DFT results

formula	system	theory	remark	⁷¹Ga NMR quadrupolar coupling parameter C_Q [MHz]	electric field gradient asymmetry parameter
amorphous indium gallium oxide with an atomic In:Ga ratio of 1:5	Ga atom (bonded to 4 O; to 5 O without the defect; 3.81 Å from the defect) at an O vacancy holding one H (charge +1; as H on metal; the missing O was bonded to 3 Ga; nearest metals Ga at 2.0 Å, Ga at 2.1 Å, Ga at 2.2 Å, In at 3.5 Å and In at 3.7 Å)	DFT-r2SCAN	such values missed their lab check; a learned potential made the glass	28.6	0.31